First-principles data

When HfTaMo6 (Amm2) is calculated with DFT (r2SCAN), the formation energy per atom is -0.07 eV per atom.
We ran DFT (r2SCAN) on La4FeSn (Immm) and found that its formation energy per atom is -0.28 eV per atom.
We ran DFT (r2SCAN) on K2EuTa5O15 (Pbam) and found that its formation energy per atom is -3.09 eV per atom.
We ran DFT (r2SCAN) on CoZnSn (P2_1/m) and found that its formation energy per atom is 0.06 eV per atom.
When Ca3PBr3 (P2_1/m) is calculated with r2SCAN+rVV10, the formation energy per atom is -2.04 eV per atom.
We ran DFT (r2SCAN) on V2CoRh6 (Fmmm) and found that its formation energy per atom is -0.29 eV per atom.
When NiSnSe4 (Imma) is calculated with DFT (r2SCAN), the formation energy per atom is -0.30 eV per atom.
We ran DFT (r2SCAN) on Pd2Cu3Ga8 (Cmmm) and found that its formation energy per atom is -0.23 eV per atom.
When LaAg(SO4)2 (P-1) is calculated with DFT (r2SCAN), the formation energy per atom is -1.96 eV per atom.
We ran r2SCAN+U on ZnFeF5 (P21/c) and found that its formation energy per atom is -2.57 eV per atom.
We ran DFT (r2SCAN) on AcPdAs (P6_3/mmc) and found that its formation energy per atom is -1.36 eV per atom.
When YGe2TaO8 (I-4m2) is calculated with DFT (r2SCAN), the formation energy per atom is -2.59 eV per atom.
We ran DFT (r2SCAN) on Ca2Mg3Ir2Ga (Cm) and found that its formation energy per atom is -0.45 eV per atom.
When barium hexafluoroiridate(IV) (R-3m) is calculated with DFT (r2SCAN), the formation energy per atom is -2.72 eV per atom.
When Pd14AuGe (Amm2) is calculated with DFT (r2SCAN), the formation energy per atom is -0.07 eV per atom.
We ran DFT (r2SCAN) on Ni8SiP2 (Immm) and found that its formation energy per atom is -0.42 eV per atom.
When Nb3Se4 (C2/m) is calculated with DFT (r2SCAN), the formation energy per atom is -0.97 eV per atom.
We ran r2SCAN+rVV10 on K2Cu2TiTe4 (C222) and found that its formation energy per atom is -0.82 eV per atom.
We ran DFT (r2SCAN) on MgAgAu2Zn (P21/m) and found that its formation energy per atom is -0.30 eV per atom.
When YRh4Al3 (R-3m) is calculated with DFT (r2SCAN), the formation energy per atom is -1.02 eV per atom.
We ran DFT (r2SCAN) on La2Pd3Si3 (Pmmn) and found that its formation energy per atom is -0.98 eV per atom.
We ran DFT (r2SCAN) on Rb3Al2H9 (P6_3/mmc) and found that its formation energy per atom is -0.31 eV per atom.
We ran r2SCAN+rVV10 on HgSH (P2_1/c) and found that its formation energy per atom is -0.13 eV per atom.
When LaGaC (C2/m) is calculated with DFT (r2SCAN), the formation energy per atom is -0.57 eV per atom.
We ran DFT (r2SCAN) on YTiMnSi2 (I-4m2) and found that its formation energy per atom is -0.70 eV per atom.
When K3Bi2V3O12 (C2/c) is calculated with DFT (r2SCAN), the formation energy per atom is -2.29 eV per atom.
When RbLi2Cd2F7 (I4/mmm) is calculated with DFT (r2SCAN), the formation energy per atom is -2.73 eV per atom.
When KPbFe2I8 (P1) is calculated with r2SCAN+U+rVV10, the formation energy per atom is -0.61 eV per atom.
When MgV4O8 (Pm) is calculated with r2SCAN+U, the formation energy per atom is -2.52 eV per atom.
We ran DFT (r2SCAN) on BaCu9Sn4 (I4/mcm) and found that its formation energy per atom is -0.15 eV per atom.
When Cs3NaZn2H8 (P-3m1) is calculated with DFT (r2SCAN), the formation energy per atom is -0.31 eV per atom.
We ran r2SCAN+U+rVV10 on MnAuCl4 (C2/c) and found that its formation energy per atom is -0.84 eV per atom.